{"compound": "wurtzite ZnO with Mg on 33.3% of the cation sites", "system": "(0001) film at +3% biaxial strain, one quasi-random Zn32Mg16O48 cell, uniform polarization reversal through the layered hexagonal structure", "method": "DFT (LDA)", "spontaneous polarization Ps (half the switched charge along c) [μC/cm2]": 69.4}
{"compound": "adsorbed CO2 on Rh(111) with preadsorbed F at 11.9 atoms/nm²", "system": "supercell area of 1.01 nm²", "method": "r2SCAN+rVV10//rev-vdW-DF2", "remark": "the same calculation in rev-vdW-DF2 missed its lab check on clean surfaces; the slab's lower magnetic state isn't used", "adsorption energy, with more negative values meaning stronger binding [eV]": -0.57}
{"compound": "α-quartz GeO2", "space_group": "#152", "system": "F substituting for O (F_{O}), in the q = -1 charge state", "method": "DFT-r2SCAN", "remark": "such values missed their lab check", "initial-state chemical shift of the oxygen 1s binding energy, referenced to the perfect lattice, for the atom with the higher value of 2 distinct kinds lying 3.4 Å from the centre of the defect [eV]": -0.62, "O 1s EB(defective) − EB(pristine) in the initial-state picture for an atom 3.5 Å from the defect centre [eV]": -1.03, "Ge 2p EB(defective) − EB(pristine) in the initial-state picture for an atom 3.5 Å from the defect centre [eV]": -0.49}
{"compound": "AlH(CH3)* on Al-terminated θ-CuAl2(001)", "method": "rev-vdW-DF2", "q_ads (Bader) [e]": 0.12, "adsorption-induced work function shift Δφ for a surface area of 1.46 nm² per adsorbate [eV]": 0.11, "highest harmonic wavenumber of the adsorbate [cm^-1]": 3017}
{"compound": "gaseous GaCpMe⁻", "system": "singlet, rearranged, anion of: (cyclopentadienyl)(methyl)gallium", "method": "ωB97X-D3(BJ)", "zero-point vibrational energy (ZPVE) [eV]": 3.156}
{"compound": "the reactant complex of the gas-phase ligand exchange ZnCl2 + Al(C2H5)3 → Zn(C2H5)Cl + Al(C2H5)2Cl", "system": "singlet", "method": "ωB97X-D3(BJ)", "aluminum–chlorine distance for the bond that the reaction forms [Å]": 2.43, "Al-Cl MBO (bond formed on reaction)": 0.38}
{"compound": "hexagonal Ru", "space_group": "#194", "system": "carbon interstitial at an ⟨a⟩ edge dislocation with {10-10} glide plane, Burgers vector b = 1/3⟨11-20⟩, dislocation line ∥ [0001], glide plane (1-100), defect spacing along the line 8.5 Å", "method": "DFT-PBEsol", "C nearest-neighbour distance at the dislocation core [Å]": 1.99, "Löwdin Q(C), core site [e]": -0.62, "distance of the lowest-energy site from the dislocation core centre [Å]": 1.5, "excess Voronoi volume of its most stable site in the clean dislocation core [%]": 10.6}
{"compound": "hydroxylated m-ZrO2(-111) slab with 4.5 bridge-bonded OH per nm² of surface", "system": "adsorbed product of the step O-Zr(NMe2)3* + O3 → O-Zr(NMe2)2(NMeCH2-OOOH)* (earlier: Zr(NMe2)4 binds at O-H and loses NMe2 as HNMe2), surface coverage 0.75 nm⁻²", "method": "r2SCAN on r2SCAN+rVV10 geometries", "remark": "the product may have lower forms", "change in vacuum level on adsorption (after minus before) [eV]": -0.28}